Ag2In [R-3m] / DFT (PBEsol) / average Fermi velocity: 11.49 10⁵ m/s / ħω_p (directional average): 8.601 eV / bare in-plane plasma frequency ω_p,ab: 8.768 eV / Drude plasma energy ħω_p along the c axis: 8.255 eV / directionally averaged resistivity–mean free path product: 8.670 10⁻¹⁶ Ω m² / in-plane ρ_0 × λ (⊥ c): 8.132 10⁻¹⁶ Ω m²
hexagonal close-packed Lu, at 8 GPa / r2SCAN meta-GGA (remark: doubtful) / average Fermi velocity: 3.538 10⁵ m/s
L12 PdCu3, +1.6% biaxial strain in the (001) plane / r2SCAN meta-GGA (remark: doubtful) / average Fermi velocity: 7.452 10⁵ m/s
beta1-Ni3Si, +1.6% uniaxial strain along [111] / DFT (PBE) / average Fermi velocity: 1.613 10⁵ m/s / strain energy: 2.684 meV/atom / axial stress under uniaxial loading (tensile positive): 4.923 GPa
WNb [Pm-3m] / r2SCAN meta-GGA (remark: doubtful) / average Fermi velocity: 7.907 10⁵ m/s
AgAl3 [Pm-3m], on the lattice of CuAl3 / rev-vdW-DF2 (remark: doubtful) / average Fermi velocity: 13.26 10⁵ m/s
CsCl-type IrAl, -1% biaxial strain in the (001) plane / optB86b-vdW (remark: doubtful) / average Fermi velocity: 3.647 10⁵ m/s
WMoGe [P3m1] / DFT (PBE) / average Fermi velocity: 3.008 10⁵ m/s